When monoclinic Zr₆CN₄O in C2, no. 5 is calculated with HISS, the calculated E_gap is 0.00 eV. When orthorhombic CaHOF in Pmn2₁, no. 31 is calculated with PET-OMAD-S (machine-learned potential), the atomic volume is 11.9 Å³ per atom. When orthorhombic Mg₈Au₃Sn₂ in Cmmm, no. 65 is calculated with DFT-r2SCAN, the atomic volume is 22.3 Å³ per atom. We ran DFT-HSE06 on a hexagonal TiVInC(112̄0) slab in P6₃mc, no. 186 (6.1 Å slab) (remark: doubtful: it includes the strain energy of another functional's geometry) and found that its E_surf is 2.24 J/m^2.